DFT results

Q: What does AM05 give for orthorhombic BaIn₂N₂Sr (Imma, #74) (remark: doubtful: it includes the strain energy of another functional's geometry)?
A: The energy of mixing from SrInN and BaInN in the P4/nmm structure is 15.07 meV/atom.